{"compound": "tetragonal Ti2MnFe", "space_group": "P4/mmm", "method": "CHGNet 0.3.0 (machine-learned potential)", "lowest optical-branch frequency at the BZ center (negative for an imaginary mode) [cm⁻¹]": 138.9}
{"compound": "monoclinic PtPdGeSi", "space_group": "P21", "method": "PET-OMat-S (machine-learned potential)", "lowest optical-branch frequency at the BZ center (negative for an imaginary mode) [cm⁻¹]": 52.54}
{"compound": "orthorhombic Zn3CS", "space_group": "Pmmm", "method": "MACE-MPA-0 (machine-learned potential)", "remark": "doubtful: it relaxed to a cell whose proportions differ from the given one's by over 8%", "lowest optical-branch frequency at the BZ center (negative for an imaginary mode) [cm⁻¹]": -41.82}
{"compound": "B2 NiAl", "space_group": "Pm-3m", "system": "+1.2% uniaxial strain along [001]", "method": "PBEsol", "lowest optical-branch frequency at the BZ center (negative for an imaginary mode) [cm⁻¹]": 301.1}
{"compound": "Pb2CdSeTe2", "space_group": "P-3m1", "method": "PET-OMat-S (machine-learned potential)", "lowest optical-branch frequency at the BZ center (negative for an imaginary mode) [cm⁻¹]": 33.34}
{"compound": "trigonal InGa2P3", "space_group": "P3m1", "system": "+0.5% biaxial strain in the (0001) plane", "method": "PBEsol", "lowest optical-branch frequency at the BZ center (negative for an imaginary mode) [cm⁻¹]": 55.77}
{"compound": "hexagonal ordered W0.5Mo0.5Se2", "space_group": "P-6m2", "system": "+1.5% biaxial strain in the (0001) plane", "method": "PET-OMat-S+D3(BJ) (machine-learned potential)", "lowest optical-branch frequency at the BZ center (negative for an imaginary mode) [cm⁻¹]": 23.69}
{"compound": "YGaAl2N4", "space_group": "Cm", "method": "PBEsol", "lowest optical-branch frequency at the BZ center (negative for an imaginary mode) [cm⁻¹]": 122.0, "one-third of the trace of the high-frequency dielectric tensor": 5.883, "long-wavelength index of refraction (isotropic average)": 2.425}
{"compound": "orthorhombic HfTi2MoSi4", "space_group": "Pmm2", "method": "MACE-MPA-0 (machine-learned potential)", "lowest optical-branch frequency at the BZ center (negative for an imaginary mode) [cm⁻¹]": -67.96}
{"compound": "tetragonal MoRu", "space_group": "P4/mmm", "method": "LDA", "lowest optical-branch frequency at the BZ center (negative for an imaginary mode) [cm⁻¹]": 162.9}
{"compound": "trigonal ZnBeSeTe", "space_group": "P3m1", "method": "PBE", "lowest optical-branch frequency at the BZ center (negative for an imaginary mode) [cm⁻¹]": 60.50}
{"compound": "ZrC", "space_group": "P63mc", "system": "on the lattice of SnC", "method": "PET-OMat-S (machine-learned potential)", "lowest optical-branch frequency at the BZ center (negative for an imaginary mode) [cm⁻¹]": 75.06}
{"compound": "PtSe2", "system": "atomically thin sheet", "method": "MACE-MPA-0 (machine-learned potential)", "lowest optical-branch frequency at the BZ center (negative for an imaginary mode) [cm⁻¹]": 167.2}
{"compound": "rhombohedral PbB2SiO6", "space_group": "R-3", "method": "MACE-MPA-0 (machine-learned potential)", "lowest optical-branch frequency at the BZ center (negative for an imaginary mode) [cm⁻¹]": 83.24}
{"compound": "monoclinic In4Ga3BN8", "space_group": "Pm", "method": "PET-OMat-S (machine-learned potential)", "lowest optical-branch frequency at the BZ center (negative for an imaginary mode) [cm⁻¹]": -445.2}
{"compound": "HfGeSi4P8", "space_group": "I-4", "method": "MACE-MPA-0 (machine-learned potential)", "lowest optical-branch frequency at the BZ center (negative for an imaginary mode) [cm⁻¹]": -63.05}
{"compound": "orthorhombic GeZrO3", "space_group": "Amm2", "method": "LDA", "lowest optical-branch frequency at the BZ center (negative for an imaginary mode) [cm⁻¹]": -231.7}
{"compound": "zinc-blende SiC", "system": "+2% biaxial strain in the (001) plane", "method": "PBEsol", "lowest optical-branch frequency at the BZ center (negative for an imaginary mode) [cm⁻¹]": 762.3}
{"compound": "LaCdGe", "space_group": "P-6m2", "method": "PET-OMat-S (machine-learned potential)", "lowest optical-branch frequency at the BZ center (negative for an imaginary mode) [cm⁻¹]": -43.90}
{"compound": "Hf6TiC7", "space_group": "R-3m", "method": "SevenNet-0 (machine-learned potential)", "lowest optical-branch frequency at the BZ center (negative for an imaginary mode) [cm⁻¹]": 58.55}
{"compound": "rhombohedral ordered ZnS0.6Se0.2Te0.2", "space_group": "R3m", "method": "Stillinger-Weber (force field)", "lowest optical-branch frequency at the BZ center (negative for an imaginary mode) [cm⁻¹]": 44.29}
{"compound": "orthorhombic LiAgH2", "space_group": "Pmn21", "method": "LDA", "lowest optical-branch frequency at the BZ center (negative for an imaginary mode) [cm⁻¹]": 67.50}
{"compound": "Sr2HfSnO6", "space_group": "I4/m", "system": "-1% uniaxial strain along [110]", "method": "SevenNet-0+D3(BJ) (machine-learned potential)", "lowest optical-branch frequency at the BZ center (negative for an imaginary mode) [cm⁻¹]": -79.49}
{"compound": "hcp Ir", "space_group": "P63/mmc", "system": "-1% biaxial strain in the (0001) plane", "method": "SevenNet-0 (machine-learned potential)", "lowest optical-branch frequency at the BZ center (negative for an imaginary mode) [cm⁻¹]": 61.92}